DFT results

At the r²SCAN level, Ba2Mg2Al15 (R-3m) shows an electronic density of states at the Fermi level N(EF) of 0.36 per eV per atom. At the r²SCAN level, Ba3PtAg (Cmmm) shows an electronic density of states at the Fermi level N(EF) of 0.54 per eV per atom. At the r²SCAN level, AuTi2S4 (Fd-3m) shows an electronic density of states at the Fermi level N(EF) of 0.40 per eV per atom. At the r²SCAN level, TbCo9Si4 (I4/mcm) shows an electronic density of states at the Fermi level N(EF) of 0.34 per eV per atom. According to r²SCAN, Sr2MgAg2 (P4/mbm) has an electronic density of states at the Fermi level N(EF) of 0.63 per eV per atom. At the r²SCAN level, Y4CoSb (P21/m) shows an electronic density of states at the Fermi level N(EF) of 0.43 per eV per atom. According to r²SCAN, Pt7InSb2 (I4/mmm) has an electronic density of states at the Fermi level N(EF) of 0.29 per eV per atom. According to r²SCAN, LaCo2SbN (Cmcm) has an electronic density of states at the Fermi level N(EF) of 0.52 per eV per atom. At the r²SCAN level, LaAlSi2 (P-3m1) shows an electronic density of states at the Fermi level N(EF) of 0.29 per eV per atom. At the r²SCAN level, Pd9CuAl2 (P4/mmm) shows an electronic density of states at the Fermi level N(EF) of 0.90 per eV per atom. At the r²SCAN level, SrNi4In (F-43m) shows an electronic density of states at the Fermi level N(EF) of 0.51 per eV per atom. According to r²SCAN, La2Ru7B8 (P42/m) has an electronic density of states at the Fermi level N(EF) of 0.11 per eV per atom.